Calculated properties

- reaction RuO(EtCp)* → Ru(EtCp)* + O* on Ru(0001): harmonic transition-state theory on rev-vdW-DF2 (remark: this method missed its lab check on barriers) lg(k_fwd/s⁻¹) at 200 °C 11.0, lg(k_fwd/s⁻¹) at 300 °C 11.3, lg(k_fwd/s⁻¹) at 400 °C 11.5, log₁₀(k_−1/s⁻¹), reverse step, per site with θ = 1 for each reacting adsorbate, T = 300 °C 5.6
- gaseous CF3CHFCF3⁺, doublet, cation of: 1,1,1,2,3,3,3-heptafluoropropane: ωB97X-D3(BJ) length of the shortest C-F bond 1.277 Å, longest C–F bond length 1.325 Å, shortest carbon–carbon bond length 1.551 Å, maximum carbon-carbon bond distance 2.090 Å, internuclear distance of the C–H bond 1.096 Å